Computed values

A neutral yttrium vacancy (next to 1 Sn and 5 Te) in Y$_5$SnTe$_4$ (I4/m) (calculated in a cell of 30 atoms) was studied in LDA, where its density of states within about 0.4 eV of the Fermi level equals 0.390 states/eV per atom.